Task: estimate the DD-PBE0 on HSE06 geometries result for the copper-vacancy pair (CuZn–VO) in zincite (ZnO) (charge +2, spin 1/2, about Cs symmetry, nucleus: Zn with 4 O at 1.94 to 2.02 Å, 2.89 Å from the atom with the most spin, mean of 2 alike).
Answer: quadrupole coupling eQVzz/h of ⁶⁷Zn 9.47 MHz and net spin on the atom (in its Voronoi cell) 0.000 electrons

Q: What does r2SCAN on HSE06 geometries give for a Tc substitutional on Ga in IGZO (space group #10) (Ga and Zn ordered in rows, charge +2, spin 1, about Cs symmetry, nucleus: Zn with 4 O at 1.93 to 2.05 Å, 3.29 Å from the atom with the most spin, mean of 2 alike)?
A: The quadrupole coupling eQVzz/h of ⁶⁷Zn is 12.6 MHz and the net spin on the atom (in its Voronoi cell) is 0.005 electrons.

Q: What does DFT-HSE06 give for Sn on Si's site next to Zn on Si's site in diamond cubic Si (space group Fd-3m) (charge -1, spin 1/2, about C3v symmetry, nucleus: Zn with 3 Si at 2.33 to 2.34 Å and 1 Sn at 2.66 Å, part of the defect, 2.66 Å from the atom with the most spin)?
A: The quadrupole coupling eQVzz/h of ⁶⁷Zn is 43.5 MHz, the field-gradient asymmetry η is 0.00, the net spin on the atom (in its Voronoi cell) is 0.153 electrons, the net s spin on the atom (in its PAW sphere) is 0.003 electrons, the net p spin on the atom (in its PAW sphere) is 0.057 electrons and the net d spin on the atom (in its PAW sphere) is 0.009 electrons.

Task: estimate the r2SCAN on HSE06 geometries result for a substitutional zinc impurity at the silicon site (ZnSi) in 4H-SiC (4H polytype, charge -1, spin 1/2, on the hexagonal site of Si, about Cs symmetry, nucleus: Zn with 4 C at 2.00 to 2.17 Å, part of the defect, 2.17 Å from the atom with the most spin).
Answer: quadrupole coupling eQVzz/h of ⁶⁷Zn 44.5 MHz and net spin on the atom (in its Voronoi cell) 0.077 electrons